Task: estimate the r²SCAN+rVV10 result for the 4-formula-unit SrTiO3 perovskite supercell with 1 La substituted for Sr and 1 Al for Ti (most energetically favorable configuration examined, (001) film with -1% biaxial misfit strain, symmetry P2) (remark: not checked against measurements; for one orientation of the dopants).
Answer: La effective coordination number 10.9, maximum La displacement from the ideal position 0.09 Å, average Ti bond length 1.945 Å, shortest Ti–X bond (X = any bonded atom) 1.930 Å, Ti effective coordination number 6 and maximum Ti displacement from the ideal position 0.03 Å

Task: estimate the r²SCAN+rVV10 result for polar orthorhombic (Pca21) HfO2 with La on 12.5% of the cation sites and compensating vacancies on 3.12% of the O sites ((111) film at 0% biaxial strain, one quasi-random Hf28La4O62 cell).
Answer: effective coordination number of lanthanum 7.4, average bond length of La 2.442 Å, effective coordination number of hafnium 6.4, average bond length of Hf 2.124 Å, effective coordination number of oxygen 3.2 and average bond length of O 2.137 Å

Task: estimate the r²SCAN+rVV10 result for tetragonal (P42/nmc) Hf0.5Zr0.5O2 with La on 6.25% of the cation sites, Sc on 6.25% of the cation sites and compensating vacancies on 3.12% of the O sites (stress-free, one quasi-random Hf14Zr14La2Sc2O62 cell).
Answer: effective coordination number of lanthanum 7.8, average bond length of La 2.434 Å, effective coordination number of hafnium 6.7, average bond length of Hf 2.135 Å, effective coordination number of zirconium 6.7 and average bond length of Zr 2.158 Å

Q: What does r²SCAN+rVV10 give for lanthanum- and yttrium-doped Pca2_1 Hf0.5Zr0.5O2 with the two dopants on 6.25% and 6.25% of the cation sites respectively and 3.12% of the O sites vacant for charge compensation (zero external stress, random alloy modelled by one Hf14Zr14La2Y2O62 SQS)?
A: The effective coordination number of lanthanum is 7.1, the average bond length of La is 2.414 Å, the effective coordination number of hafnium is 6.5, the average bond length of Hf is 2.124 Å, the effective coordination number of zirconium is 6.6 and the average bond length of Zr is 2.145 Å.

Task: estimate the r²SCAN+rVV10 result for La-substituted polar orthorhombic Hf0.5Zr0.5O2 with La on 6.25% of cation sites and 1.56% of the O sites vacant to compensate it ((001) film, -2% biaxial strain, one Hf15Zr15La2O63 SQS).
Answer: effective coordination number of lanthanum 6.5, average bond length of La 2.386 Å, effective coordination number of hafnium 6.7, average bond length of Hf 2.118 Å, effective coordination number of zirconium 6.6 and average bond length of Zr 2.126 Å

Task: estimate the r²SCAN+rVV10 result for La-doped tetragonal (P42/nmc) ZrO2 with La on 12.5% of cation sites and compensating vacancies on 3.12% of O sites (coherent with the (111) plane of the polar phase at +2% biaxial strain, in its own most stable orientation, one SQS supercell (Zr28La4O62)) (remark: the tetragonal cell is distorted, and is tetragonal only on average).
Answer: effective coordination number of lanthanum 7.6, average bond length of La 2.454 Å, effective coordination number of zirconium 6.5, average bond length of Zr 2.154 Å, effective coordination number of oxygen 3.3 and average bond length of O 2.172 Å

Task: estimate the r²SCAN+rVV10 result for tetragonal (P42/nmc) Hf0.5Zr0.5O2 with La on 6.25% of the cation sites, Ti on 3.12% of the cation sites and compensating vacancies on 1.56% of the O sites (stress-free, one quasi-random Zr15Hf14La2TiO63 cell).
Answer: effective coordination number of lanthanum 7.7, average bond length of La 2.426 Å, effective coordination number of hafnium 6.6, average bond length of Hf 2.135 Å, effective coordination number of zirconium 6.7 and average bond length of Zr 2.154 Å

Task: estimate the r²SCAN+rVV10 result for La-doped tetragonal (P42/nmc) Hf0.5Zr0.5O2 with La on 12.5% of cation sites and compensating vacancies on 3.12% of O sites (coherent with the (111) plane of the polar phase at -2% biaxial strain, in its own most stable orientation, one SQS supercell (Hf14Zr14La4O62)) (remark: the tetragonal cell is distorted, and is tetragonal only on average).
Answer: effective coordination number of lanthanum 7.6, average bond length of La 2.442 Å, effective coordination number of hafnium 6.6, average bond length of Hf 2.130 Å, effective coordination number of zirconium 6.7 and average bond length of Zr 2.147 Å

Task: estimate the r²SCAN+rVV10 result for HfO2:(La,Ta) in the polar Pca2₁ phase, on 3.12% and 3.12% of cation sites respectively (zero external stress, random alloy modelled by one Hf30LaTaO64 SQS).
Answer: effective coordination number of lanthanum 6.8, average bond length of La 2.360 Å, effective coordination number of hafnium 6.7, average bond length of Hf 2.132 Å, effective coordination number of tantalum 6.6 and average bond length of Ta 2.048 Å

Task: estimate the r²SCAN+rVV10 result for tetragonal (P42/nmc) HfO2 co-doped with La on 3.12% and Gd on 3.12% of the cation sites, with compensating vacancies on 1.56% of the O sites (zero external stress, random alloy modelled by one Hf30LaGdO63 SQS) (remark: the tetragonal cell is distorted, and is tetragonal only on average).
Answer: effective coordination number of lanthanum 7.9, average bond length of La 2.484 Å, effective coordination number of hafnium 6.6, average bond length of Hf 2.132 Å, effective coordination number of gadolinium 7.9 and average bond length of Gd 2.339 Å

Task: estimate the r²SCAN+rVV10 result for perovskite SrHfO3 with 1 La for Sr and 1 N for O in 8 formula units (lowest arrangement found, stress-free, space group Pm) (remark: not checked against measurements).
Answer: La effective coordination number 7.3, maximum La displacement from the ideal position 0.18 Å, average Hf bond length 2.083 Å, shortest Hf–X bond (X = any bonded atom) 2.062 Å, Hf effective coordination number 6 and maximum Hf displacement from the ideal position 0.04 Å

Q: What does r²SCAN+rVV10 give for monoclinic (P21/c) ZrO2 with La on 6.25% of the cation sites and Mo on 3.12% of the cation sites (stress-free, one quasi-random Zr29La2MoO64 cell)?
A: The effective coordination number of lanthanum is 6.7, the average bond length of La is 2.359 Å, the effective coordination number of zirconium is 6.7, the average bond length of Zr is 2.145 Å, the effective coordination number of molybdenum is 5.5 and the average bond length of Mo is 1.935 Å.

Task: estimate the r²SCAN+rVV10 result for La-doped tetragonal (P42/nmc) HfO2 with La on 12.5% of cation sites and compensating vacancies on 3.12% of O sites (zero external stress, random alloy modelled by one Hf28La4O62 SQS) (remark: the tetragonal cell is distorted, and is tetragonal only on average; nearer to cubic than to tetragonal).
Answer: effective coordination number of lanthanum 7.6, average bond length of La 2.440 Å, effective coordination number of hafnium 6.7, average bond length of Hf 2.138 Å, effective coordination number of oxygen 3.3 and average bond length of O 2.155 Å

Q: What does r²SCAN+rVV10 give for La-substituted polar orthorhombic HfO2 with La on 6.25% of cation sites and 1.56% of the O sites vacant to compensate it ((001) film, -2% biaxial strain, one Hf30La2O63 SQS)?
A: The effective coordination number of lanthanum is 6.4, the average bond length of La is 2.375 Å, the effective coordination number of hafnium is 6.7, the average bond length of Hf is 2.115 Å, the effective coordination number of oxygen is 3.3 and the average bond length of O is 2.118 Å.

Task: estimate the r²SCAN+rVV10 result for antipolar Pbca HfO2 co-doped with 6.25% La on the cation sublattice and 3.12% F on the anion sublattice (zero external stress, random alloy modelled by one Hf30La2O62F2 SQS).
Answer: effective coordination number of lanthanum 7.0, average bond length of La 2.366 Å, effective coordination number of hafnium 6.8, average bond length of Hf 2.137 Å, effective coordination number of oxygen 3.4 and average bond length of O 2.141 Å

Q: What does r²SCAN+rVV10 give for a perovskite superlattice with SrTiO3 and LaAlO3 layered parallel to the (111) plane (1 + 1 cation planes per period, cell relaxed to zero stress, I-4) (remark: not checked against measurements; its symmetry isn't settled)?
A: The La effective coordination number is 11.0, the maximum La displacement from the ideal position is 0.00 Å, the average Al bond length is 1.900 Å, the shortest Al–X bond (X = any bonded atom) is 1.900 Å, the Al effective coordination number is 6 and the maximum Al displacement from the ideal position is 0.00 Å.